When the (001) surface plane of Pt3Ge2Si2 (C2/m) (film 14.9 angstroms in thickness) is calculated with HSE06 hybrid DFT, the vacuum work function is 4.67 eV.

When the (11-20) surface plane of 4H-Ag (film 7.2 angstroms in thickness) is calculated with r2SCAN meta-GGA (remark: doubtful), the vacuum work function is 4.13 eV. In experiments on Ag (Fm-3m), the work function is 4.7 eV (mean of literature values).

We ran rev-vdW-DF2 on the (10-10) surface plane of Sn5Mg (P-62m) (film 9.8 angstroms in thickness) and found that its vacuum work function is 3.96 eV.

We ran HSEsol on the (11-20) surface plane of AgBa2Si (R3m) (film 6.8 angstroms in thickness) and found that its vacuum work function is 2.61 eV.

When the (11-20) surface plane of AlPtCaSr (R3m) (film 12.9 angstroms in thickness) is calculated with DFT-LDA, the vacuum work function is 3.28 eV.

We ran rev-vdW-DF2 on the (100) surface plane of Sn2Zn2Sr (P21/m) (film 9.4 angstroms in thickness) and found that its vacuum work function is 3.88 eV.

We ran DFT (PBEsol) on the (11-20) surface plane of VNbTa2N4 (P-6m2) (film 5.8 angstroms in thickness) (remark: doubtful) and found that its vacuum work function is 4.25 eV.

We ran HSE06 hybrid DFT on the (110) surface plane of Ru2HfGe (Fm-3m) (film 8.8 angstroms in thickness) and found that its vacuum work function is 4.09 eV.

We ran r2SCAN meta-GGA on the (101) surface plane of Al4Ag (I4/mmm) (film 11.4 angstroms in thickness) and found that its vacuum work function is 4.25 eV.

We ran HSE06 hybrid DFT on the (10-10) surface plane of Ga3NiIr2Ti3 (P-62m) (film 12.3 angstroms in thickness) and found that its vacuum work function is 4.20 eV.

When a (110) film of TaNi2Al (about 13 Å thick, with Pt for the outermost Ni) is calculated with DFT (PBEsol), the vacuum work function is 4.58 eV.

We ran HSE06 hybrid DFT on the (001) surface plane of NbTa4C4 (I4/m) (film 8.9 angstroms in thickness) and found that its vacuum work function is 3.66 eV.

We ran r2SCAN meta-GGA on the (110) surface plane of B1 ZnO (film 4.5 angstroms in thickness) and found that its vacuum work function is 4.91 eV. As measured, ZnO (wurtzite, P63mc) has a work function of 4.5 eV (nominal, varies with doping and surface).

We ran r2SCAN meta-GGA on the (10-10) surface plane of In2Ti6O (P-3m1) (film 5.1 angstroms in thickness) and found that its vacuum work function is 4.15 eV.

When a 2D form of TaHf2Se6 (R-3) (N = 2 layers) is calculated with rVV10, the vacuum work function is 5.06 eV.

When the (11-20) surface plane of Zr4C3P (R-3m) (film 6.7 angstroms in thickness) is calculated with vdW-DF-cx, the vacuum work function is 3.07 eV.

When the (101) surface of YScAs (P4/nmm) (14.4 Å film) is calculated with r2SCAN meta-GGA, the vacuum work function is 2.84 eV.

When the (110) surface of Sc5Ru4Ga (P4/mmm) (9.1 Å film) is calculated with vdW-DF2, the vacuum work function is 4.31 eV.

We ran r2SCAN meta-GGA on the (110) surface plane of InCoRhSc (F-43m) (film 4.4 angstroms in thickness) and found that its vacuum work function is 3.93 eV.

We ran DFT-LDA on the (10-10) surface plane of In3AgPt2Y3 (P-62m) (film 13.3 angstroms in thickness) and found that its vacuum work function is 3.72 eV.

When a sheet of TaNbAgS4 is calculated with TM (remark: doubtful), the vacuum work function is 5.77 eV.

We ran r2SCAN+SOC on the (010) surface plane of AuPtCa2 (Amm2) (film 5.8 angstroms in thickness) and found that its vacuum work function is 3.06 eV.

When the (001) surface plane of Zn4Ag (I4/mmm) (film 9.6 angstroms in thickness) is calculated with GAM, the vacuum work function is 3.98 eV.

When the (110) surface of B2 HfRu (Pm-3m) (13.6 Å film) is calculated with DFT (PBEsol), the vacuum work function is 4.35 eV.